First-principles data

Heusler AlCo2Ti (Fm-3m, #225), Ga incorporated on the Al sublattice (GaAl), 1/8 substitution; DFT-r2SCAN; substitution energy: 0.42 eV
PtRh4Ti5 (P4/mmm, #123), (101) slab, 5.7 Å thick film; DFT-r2SCAN; mean nearest-neighbour distance: 2.536 Å; geometric slab thickness excluding atomic radii: 4.904 Å; shortest interatomic distance: 2.509 Å